First-principles data

HSE predicts that a substitutional Pt impurity at the Si site (Pt_Si) in 4H-silicon carbide (space group P63mc) (4H polytype, charge 0, spin 1, on the hexagonal site of Si, about Cs symmetry, nucleus: Si with 4 C at 1.85 to 1.89 Å, 3.13 Å from the atom with the most spin, mean of 2 alike) (remark: the ground state is unsure; the isotropic part lacks core polarization) has a smallest-magnitude principal value of the ²⁹Si hyperfine tensor of -8.03 MHz, a ²⁹Si principal hyperfine coupling constant (intermediate in magnitude) of -8.29 MHz and a largest-magnitude principal value of the ²⁹Si hyperfine tensor of -10.3 MHz.